Simulation summary

[SevenNet-l3i5 (machine-learned potential)] NaTaS2O (P4/mmm, No. 123) (remark: doubtful: the cell and its end members may not have kept one structure): alloy formation enthalpy from the Pm-3m parent compounds NaTaO3 and NaTaS3 = 8.813 meV/atom